Computed values

| formula | symmetry | system | method | remark | ΔE_sub [eV] |
|---|---|---|---|---|---|
| Ga6AsSb5 | R3 | Si substituting for Ga (site 4 of 4), 1 in 12 | hybrid DFT (HSE06) | doubtful: it includes the strain energy of another functional's geometry | 1.6 |
| α-arsenic(III) telluride | #12 | scandium replacing tellurium (Sc_Te) (site 1 of 3), 1 in 18 | PET-OMat-S (machine-learned potential) | doubtful: it includes the strain energy of another functional's geometry | -0.4 |
| Cd5ZnS4Se2 | Pmm2 | Hg substituting for Cd (next to 2 S and 2 Se), 1 in 20 | SevenNet-l3i5 (machine-learned potential) | - | 1.0 |
| Zr2S | #164 | tellurium replacing sulfur (Te_S), 1 in 9 | MACE-MPA-0 (machine-learned potential) | - | 2.5 |